When Ti2Cr3Si (space group R-3m, #166) is calculated with r2SCAN, the mean Bader charge (Ti) is 1.22 e, the mean Bader charge (Cr) is -0.39 e and the mean Bader charge (Si) is -1.28 e.